| Crystal | System | Theory | Remark | Result |
|---|---|---|---|---|
| 4H-SiC(0001), with one OH on each top Si atom | ordered monolayer of the silanetriol C11H26O3Si (O-H* + R-Si(OH)3 → O-Si(OH)2R* + H2O, R = undecyl), 4.88 molecules/nm², 2 per cell | r2SCAN+rVV10 on rev-vdW-DF2 geometries | not checked against measurements; on the hexagonally stacked one of this polytype's two terraces; the silanes aren't cross-linked | reaction energy per molecule (from the uncoated surface and the gas, negative if favourable) -0.72 eV |
| bare WC(0001), ending in W | ordered monolayer of the amine C8H19N (R-NH2 → RNH2*, R = octyl), 5.47 molecules/nm², 2 per cell | r2SCAN+rVV10 on rev-vdW-DF2 geometries | not checked against measurements | reaction energy per molecule (from the uncoated surface and the gas, negative if favourable) -1.64 eV; work function of the uncoated surface 5.15 eV |
| clean MgO(100) surface | ordered monolayer of the sulfonic acid C8H18O3S (R-SO3H → RSO3* + H*, R = octyl, H* on a surface anion), 4.55 molecules/nm², 2 per cell | optB88-vdW on rev-vdW-DF2 geometries | not checked against measurements | reaction energy per molecule (from the uncoated surface and the gas, negative if favourable) -2.99 eV |
| clean RuAl(110) surface | ordered monolayer of the amine C8H19N (R-NH2 → RNH2*, R = octyl), 5.32 molecules/nm², 2 per cell | BEEF-vdW on rev-vdW-DF2 geometries | not checked against measurements; r2SCAN+rVV10's magnetism here may be an artefact | reaction energy per molecule (from the uncoated surface and the gas, negative if favourable) -1.06 eV; work function of the uncoated surface 4.91 eV |
| bare Ta(110) substrate | ordered monolayer of the alkyne C6H10 (R-C≡CH → RCC* + ½ H2, R = butyl), 3.72 molecules/nm², 2 per cell | r2SCAN+rVV10 on rev-vdW-DF2 geometries | not checked against measurements | reaction energy per molecule (from the uncoated surface and the gas, negative if favourable) -4.63 eV; work function of the uncoated surface 5.01 eV |
| clean NiAl(110) surface | ordered monolayer of the thiol C12H26S (R-SH → RS* + ½ H2, R = dodecyl), 4.33 molecules/nm², 1 per cell | BEEF-vdW on rev-vdW-DF2 geometries | not checked against measurements | reaction energy per molecule (from the uncoated surface and the gas, negative if favourable) -1.43 eV; work function of the uncoated surface 4.93 eV |
| bare Rh(111) substrate | ordered monolayer of the phosphonic acid C11H25O4P (R-PO(OH)2 → RPO3H* + ½ H2, R = 11-hydroxyundecyl), 4.6 molecules/nm², 2 per cell | BEEF-vdW on rev-vdW-DF2 geometries | not checked against measurements | reaction energy per molecule (from the uncoated surface and the gas, negative if favourable) -1.75 eV; work function of the uncoated surface 5.36 eV |
| clean wurtzite ZnO(10-10) slab | ordered monolayer of the carboxylic acid C8H8O2 (R-COOH → RCOO* + H*, R = benzyl, H* on a surface anion), 2.98 molecules/nm², 1 per cell | rev-vdW-DF2 | not checked against measurements | reaction energy per molecule (from the uncoated surface and the gas, negative if favourable) -2.68 eV; reaction energy per area (from the uncoated surface and the gas, negative if favourable) -8.0 eV/nm² |
| bare monoclinic HfO2(001) | ordered monolayer of the carboxylic acid C13H23F3O2 (R-COOH → RCOO* + H*, R = 12,12,12-trifluorododecyl, H* on a surface anion), 3.79 molecules per nm², 1 per cell | BEEF-vdW on rev-vdW-DF2 geometries | not checked against measurements; the surface may rebuild to a lower form; includes a rearrangement of the surface | reaction energy per molecule (from the uncoated surface and the gas, negative if favourable) -2.60 eV |
| unpassivated (110) face of rutile-structured SnO2 | ordered monolayer of the amine C10H6F17N (R-NH2 → RNH2*, R = 1H,1H,2H,2H-perfluorodecyl), 2.33 molecules/nm², 1 per cell | r2SCAN+rVV10 on rev-vdW-DF2 geometries | not checked against measurements; sensitive to the slab's thickness | reaction energy per molecule (from the uncoated surface and the gas, negative if favourable) -2.95 eV |
| bare CoSi2(111), ending in a Si-Co-Si trilayer | ordered monolayer of the thiol C8H18S (R-SH → RS* + ½ H2, R = octyl), 4.1 molecules/nm², 2 per cell | rev-vdW-DF2 | not checked against measurements | reaction energy per molecule (from the uncoated surface and the gas, negative if favourable) -1.90 eV; reaction energy per area (from the uncoated surface and the gas, negative if favourable) -7.8 eV/nm²; work function of the uncoated surface 5.32 eV |
| bare Ag(111) substrate | ordered monolayer of the alkyne C6H10 (R-C≡CH → RCC* + ½ H2, R = butyl), 4.63 molecules/nm², 1 per cell | r2SCAN+rVV10 on rev-vdW-DF2 geometries | not checked against measurements | reaction energy per molecule (from the uncoated surface and the gas, negative if favourable) -0.49 eV; work function of the uncoated surface 4.53 eV |
| bare Ir(111) substrate | ordered monolayer of the amine C12H27N (R-NH2 → RNH2*, R = dodecyl), 3.93 molecules/nm², 1 per cell | optB88-vdW on rev-vdW-DF2 geometries | not checked against measurements; a thicker slab probably binds a little more strongly | reaction energy per molecule (from the uncoated surface and the gas, negative if favourable) -2.52 eV |
| clean RuO2(110) surface | ordered monolayer of C6H6O (R-OH → RO* + H*, R = phenyl, H* on a surface anion), 5.1 molecules/nm², 2 per cell | rev-vdW-DF2 | not checked against measurements; r2SCAN+rVV10's magnetism here may be an artefact; without spin, though the layer may be magnetic | reaction energy per molecule (from the uncoated surface and the gas, negative if favourable) -1.73 eV; reaction energy per area (from the uncoated surface and the gas, negative if favourable) -8.8 eV/nm² |
| adsorbate-free monoclinic ZrO2(-111) surface | ordered monolayer of the thiol C11H25NS (R-SH → RS* + H*, R = 11-aminoundecyl, H* on a surface anion), 4.51 molecules/nm², 2 per cell | BEEF-vdW on rev-vdW-DF2 geometries | not checked against measurements; protons moved, so the layer isn't quite the equation's product | reaction energy per molecule (from the uncoated surface and the gas, negative if favourable) -1.30 eV |
| bare Ti(0001) substrate | ordered monolayer of the amine C8H19N (R-NH2 → RNH2*, R = octyl), 3.85 molecules/nm², 2 per cell | BEEF-vdW on rev-vdW-DF2 geometries | not checked against measurements; r2SCAN+rVV10's magnetism here may be an artefact; without spin, though the layer may be magnetic | reaction energy per molecule (from the uncoated surface and the gas, negative if favourable) -1.36 eV |
| bare Ru(0001) substrate | ordered monolayer of the amine C18H39N (R-NH2 → RNH2*, R = octadecyl), 4.54 molecules/nm², 2 per cell | BEEF-vdW on rev-vdW-DF2 geometries | not checked against measurements | reaction energy per molecule (from the uncoated surface and the gas, negative if favourable) -1.66 eV; work function of the uncoated surface 5.23 eV |
| clean AlN(10-10) surface | ordered monolayer of the phosphonic acid C4H11O3P (R-PO(OH)2 → RPO3H* + H*, R = butyl, H* on a surface anion), 2.59 molecules/nm², 2 per cell | rev-vdW-DF2 | not checked against measurements; protons moved, so the layer isn't quite the equation's product | reaction energy per molecule (from the uncoated surface and the gas, negative if favourable) -6.73 eV; reaction energy per area (from the uncoated surface and the gas, negative if favourable) -17.4 eV/nm² |
| bare Au(111) substrate | ordered monolayer of the carboxylic acid C12H24O3 (R-COOH → RCOO* + ½ H2, R = 11-hydroxyundecyl), 5.49 molecules/nm², 2 per cell | BEEF-vdW on rev-vdW-DF2 geometries | not checked against measurements; without the herringbone reconstruction | reaction energy per molecule (from the uncoated surface and the gas, negative if favourable) -0.01 eV; work function of the uncoated surface 5.37 eV |
| bare Pt(111) substrate | ordered monolayer of the sulfonic acid C10H5F17O3S (R-SO3H → RSO3* + ½ H2, R = 1H,1H,2H,2H-perfluorodecyl), 3 molecules/nm², 1 per cell | optB88-vdW on rev-vdW-DF2 geometries | not checked against measurements | reaction energy per molecule (from the uncoated surface and the gas, negative if favourable) -1.64 eV |
| bare Pd(111) | ordered monolayer of the amine C10H6F17N (R-NH2 → RNH2*, R = 1H,1H,2H,2H-perfluorodecyl), 3.05 molecules per nm², 1 per cell | r2SCAN+rVV10 on rev-vdW-DF2 geometries | not checked against measurements; r2SCAN+rVV10's magnetism here may be an artefact | reaction energy per molecule (from the uncoated surface and the gas, negative if favourable) -2.06 eV; work function of the uncoated surface 5.34 eV |
| unpassivated (110) face of rutile-structured GeO2 | ordered monolayer of the alcohol C4H10O (R-OH → RO* + H*, R = butyl, H* on a surface anion), 2.8 molecules/nm², 1 per cell | rev-vdW-DF2 | not checked against measurements; sensitive to the slab's thickness | reaction energy per molecule (from the uncoated surface and the gas, negative if favourable) -1.80 eV; reaction energy per area (from the uncoated surface and the gas, negative if favourable) -5.1 eV/nm² |
| bare θ-TaN(0001), ending in Ta | ordered monolayer of the carboxylic acid C9H18O2 (R-COOH → RCOO* + ½ H2, R = octyl), 3.84 molecules per nm², 2 per cell | rev-vdW-DF2 | not checked against measurements; the uncoated surface has a lower, rebuilt form; a carboxylate has bent over, and binds through its carbon too | reaction energy per molecule (from the uncoated surface and the gas, negative if favourable) -3.83 eV; reaction energy per area (from the uncoated surface and the gas, negative if favourable) -14.7 eV/nm² |
| alpha-phase Al2O3 with a clean exposed (1-102) plane | ordered monolayer of the sulfonic acid C12H26O3S (R-SO3H → RSO3* + H*, R = dodecyl, H* on a surface anion), 4.11 molecules/nm², 1 per cell | r2SCAN+rVV10 on rev-vdW-DF2 geometries | not checked against measurements | reaction energy per molecule (from the uncoated surface and the gas, negative if favourable) -4.58 eV |
| clean β-Mo2N(001) | ordered monolayer of the amine C4H11N (R-NH2 → RNH2*, R = butyl), 3.69 molecules/nm², 2 per cell | optB88-vdW on rev-vdW-DF2 geometries | not checked against measurements; r2SCAN+rVV10's magnetism here may be an artefact; the uncoated surface has a lower, rebuilt form | reaction energy per molecule (from the uncoated surface and the gas, negative if favourable) -1.56 eV |
| bare tetragonal SrTiO3(001), TiO2-ended | ordered monolayer of the sulfonic acid C8H18O3S (R-SO3H → RSO3* + H*, R = octyl, H* on a surface anion), 2.2 molecules per nm², 2 per cell | optB88-vdW on rev-vdW-DF2 geometries | not checked against measurements | reaction energy per molecule (from the uncoated surface and the gas, negative if favourable) -3.62 eV |
| clean GaN(10-10) surface | ordered monolayer of the amine C18H39N (R-NH2 → RNH2*, R = octadecyl), 4.06 molecules/nm², 2 per cell | r2SCAN+rVV10 on rev-vdW-DF2 geometries | not checked against measurements; protons moved, so the layer isn't quite the equation's product | reaction energy per molecule (from the uncoated surface and the gas, negative if favourable) -3.51 eV |
| unpassivated (110) face of rutile-structured TiO2 | ordered monolayer of the phosphonic acid C6H6F9O3P (R-PO(OH)2 → RPO3H* + H*, R = 1H,1H,2H,2H-perfluorohexyl, H* on a surface anion), 3.49 molecules/nm², 2 per cell | r2SCAN+rVV10 on rev-vdW-DF2 geometries | not checked against measurements; sensitive to the slab's thickness; protons moved, so the layer isn't quite the equation's product | reaction energy per molecule (from the uncoated surface and the gas, negative if favourable) -2.95 eV |
| bare β-Ga2O3(010) | ordered monolayer of the thiol C8H18S (R-SH → RS* + H*, R = octyl, H* on a surface anion), 2.91 molecules per nm², 2 per cell | r2SCAN+rVV10 on rev-vdW-DF2 geometries | not checked against measurements; the uncoated surface has a lower, rebuilt form | reaction energy per molecule (from the uncoated surface and the gas, negative if favourable) -3.06 eV |
| bare Al(111) substrate | ordered monolayer of the carboxylic acid C11H5F17O2 (R-COOH → RCOO* + ½ H2, R = 1H,1H,2H,2H-perfluorodecyl), 2.9 molecules/nm², 1 per cell | rev-vdW-DF2 | not checked against measurements; a thicker slab binds a little more weakly | reaction energy per molecule (from the uncoated surface and the gas, negative if favourable) -2.43 eV; reaction energy per area (from the uncoated surface and the gas, negative if favourable) -7.1 eV/nm² |
| H-terminated Si(110) (one H per surface Si atom) | ordered monolayer of the alkene C6H12 (Si-H* + R-CH=CH2 → Si-CH2CH2R*, R = butyl), 4.79 molecules/nm², 2 per cell | rev-vdW-DF2 | not checked against measurements | reaction energy per molecule (from the uncoated surface and the gas, negative if favourable) -1.66 eV; reaction energy per area (from the uncoated surface and the gas, negative if favourable) -7.9 eV/nm² |